Computed values

| Crystal | Symmetry | System | Functional | Binding energy of the lowest zero-momentum exciton [eV] | E_opt (first bright exciton) [eV] | Index of refraction at 589 nm (excitons included) |
|---|---|---|---|---|---|---|
| PCl3 (phosphorus(III) chloride) | #173 | under 0.5 GPa | HSE06+BSE | 1.893 | 3.422 | 1.897 |